crystal, space group, case, theory, result
Cs2ZnS2, Ibam, on the lattice of Cs2MnS2, DFT (LDA), average nearest-neighbour interatomic distance 2.780 Å; average distance from the Zn site to its 4 nearest neighbors 2.356 Å
CdMnO₂, R-3m, "+2.4% biaxial strain parallel to (0001), zero out-of-plane strain", DFT-PBE, average nearest-neighbour interatomic distance 2.313 Å; d_min(Mn–first shell) 2.274 Å; distance from Mn to its farthest first-shell neighbor 2.274 Å
RuCo₂NiSi₈, Cmmm, "+2% biaxial strain parallel to (001), zero out-of-plane strain", DFT-PBEsol, average nearest-neighbour interatomic distance 2.348 Å; d_min(Co–first shell) 2.323 Å; distance from Co to its farthest first-shell neighbor 2.365 Å
Ti₅NbC₃N₃, P3m1, "[1-100] axis strained by -3%, remaining dimensions unchanged", DFT-PBE, average nearest-neighbour interatomic distance 2.107 Å; d_min(Ti–first shell) 2.089 Å; distance from Ti to its farthest first-shell neighbor 2.158 Å